Computed values

* rearranged a-Si3N4 slab with NH2 and NH species, one impact of a neutral 25 eV Cl atom, incidence along the surface normal, impact parameter 1.12 Å with respect to N at 4.2 Å depth and 0.41 Å with respect to Si at 5.2 Å depth, surface temperature 0 K, depth counted downward from the top host atom: r2SCAN molecular dynamics (remark: one trajectory, not a mean; a learned potential made the glass) distance from the impinging particle to its closest neighbor after 33 fs of simulation time 1.93 Å, distance from the impinging particle to its closest neighbor after 39 fs of simulation time 1.65 Å, distance from the impinging particle to its closest neighbor after 45.4 fs of simulation time 1.63 Å, distance from the impinging particle to its closest neighbor after 83.6 fs of simulation time 2.42 Å, distance from the impinging particle to its closest neighbor after 241.1 fs of simulation time 2.19 Å, distance from the impinging particle to its closest neighbor after 362.5 fs of simulation time 2.09 Å